{"formula": "Bi3O4Cl", "sg": "P4/mmm", "xc": "r²SCAN", "static k value": 38.2}
{"formula": "CaI4Tl2", "sg": "C2/m", "case": "-2.4% uniaxial strain along [010]", "xc": "PBEsol", "static k value": 11.7}
{"formula": "CuNa2O2Rb", "sg": "I4/mmm", "xc": "PBEsol", "static k value": 14.1}
{"formula": "Br6CdCsY", "sg": "P312", "xc": "r²SCAN", "static k value": 6.6}